HSE06 on r²SCAN+rVV10 geometries predicts that 5L WS$_{2}$ (AbA/BaB/AbA/BaB/AbA stacking) (sites lettered from the bottom, anions in capitals) (remark: not checked against measurements) has a mean electrostatic potential at the atomic positions in layer 2 referenced to that in layer 1 (bottom layer counted first) of 6.2 mV, a mean electrostatic potential at the atomic positions in layer 3 referenced to that in layer 2 (bottom layer counted first) of 0.2 mV, a mean electrostatic potential at the atomic positions in layer 4 referenced to that in layer 3 (bottom layer counted first) of -0.2 mV and a mean electrostatic potential at the atomic positions in layer 5 referenced to that in layer 4 (bottom layer counted first) of -6.2 mV.